substitutional Si on the Sc site at the Σ5 (310)[001] symmetric tilt grain boundary in L1₂-ordered Al3Sc, solute at the Sc site with the most free volume, 1 atom per 1.06 nm² / r²SCAN (remark: not checked against measurements) / solute binding energy relative to a substitutional site in bulk Al3Sc, negative if bound -0.71 eV